DFT results

PET-OMat-S (machine-learned potential) run on Ga2SiS (space group I-42d) finished: lowest optical phonon at the zone centre (negative if imaginary) = 82.00 cm⁻¹
GGA-PBEsol run on Pb3Si11 (space group I-4m2) (remark: metallic, and in good metals electrons carry most of the heat; the lattice part leaves out scattering by electrons, so may be too high) finished: lowest optical phonon at the zone centre (negative if imaginary) = 32.57 cm⁻¹, mean lattice thermal conductivity at 300 K = 15.13 W/(m K), lattice thermal conductivity across the c axis at 300 K = 20.36 W/(m K), mean lattice thermal conductivity at 300 K with a single isotope of each element = 15.48 W/(m K)